First-principles data

PBEsol on HSE06 geometries run on β-silicon nitride, silicon-boron pair (Si_N–B_Si), charge +1, spin 1/2, on the N site with 3 Si at a mean 1.73 Å, about C1 symmetry, nucleus: Si with 4 N at 1.71 to 1.86 Å, 2.83 Å from the atom with the most spin (remark: the isotropic part lacks core polarization) finished: ²⁹Si Fermi contact term = -19.4 MHz, anisotropic part b of the silicon-29 hyperfine interaction (where A∥ = a + 2b) = -1.32 MHz
r2SCAN on HSE06 geometries run on beta-silicon carbide, chromium replacing silicon (Cr_Si), 3C polytype, charge +1, spin 1/2, about D2d symmetry, nucleus: Si with 4 C at 1.88 to 1.90 Å, 3.1 Å from the atom with the most spin, mean of 8 alike (remark: the isotropic part lacks core polarization) finished: ²⁹Si Fermi contact term = -28.4 MHz, anisotropic part b of the silicon-29 hyperfine interaction (where A∥ = a + 2b) = -1.88 MHz
r2SCAN on HSE06 geometries run on α-quartz SiO2 (P3221), Al on Si's site next to Sn on Si's site, charge 0, spin 1/2, about C1 symmetry, nucleus: Si with 4 O at 1.60 to 1.62 Å, 4.62 Å from the atom with the most spin (remark: HSE06, which gave the structure, may spread the hole too far; the isotropic part lacks core polarization) finished: ²⁹Si Fermi contact term = 0.75 MHz, anisotropic part b of the silicon-29 hyperfine interaction (where A∥ = a + 2b) = -0.10 MHz
PBEsol on HSE06 geometries run on silicon (Si), lithium-zinc pair (Liᵢ–Zn_Si), charge 0, spin 1/2, about C1 symmetry, nucleus: Si with 4 Si at 2.36 to 2.37 Å, 3.82 Å from the atom with the most spin (remark: probably depends on the cell's size; the isotropic part lacks core polarization) finished: ²⁹Si Fermi contact term = -7.71 MHz, anisotropic part b of the silicon-29 hyperfine interaction (where A∥ = a + 2b) = -3.57 MHz